Simulation summary

| crystal | symmetry | functional | result |
|---|---|---|---|
| trimethylamine borane | P21/c | r2SCAN+rVV10 | density 0.90 g/cm³ |
| Cu2InSnSe4 | I-42m | r2SCAN+rVV10 | plasma frequency 2.00 eV; rms Fermi velocity 3.13 ×10⁵ m/s; resistivity times mean free path 40.7 ×10⁻¹⁶ Ω m²; lowest plasma frequency 1.26 eV; highest plasma frequency 2.28 eV; resistivity times mean free path along best axis 32.7 ×10⁻¹⁶ Ω m² |